With r²SCAN on HSE06 geometries, we obtain for a Se-vacancy complex (Se(Si)–V(Si)) in diamond cubic silicon (charge -1, spin 1/2, about Cs symmetry, nucleus: Si with 4 Si at 2.37 to 2.43 Å, 2.43 Å from the atom with the most spin, mean of 2 alike) (remark: sensitive to the k-mesh; rough, as it's sensitive to the k-mesh; the isotropic part lacks core polarization) an isotropic ²⁹Si hyperfine coupling a of -54.2 MHz and an axial ²⁹Si hyperfine coupling b (A∥ = a + 2b) of -5.81 MHz.
Calculations on Fe on Si's site in 4H-SiC [P63mc] (4H polytype, charge +1, spin 3/2, on the hexagonal site of Si, about C3v symmetry, nucleus: Si with 4 C at 1.87 to 1.91 Å, 3.09 Å from the atom with the most spin, mean of 6 alike) with r²SCAN on HSE06 geometries (remark: the ground state is unsure; the isotropic part lacks core polarization) yield an isotropic ²⁹Si hyperfine coupling a of -9.30 MHz and an axial ²⁹Si hyperfine coupling b (A∥ = a + 2b) of -0.83 MHz.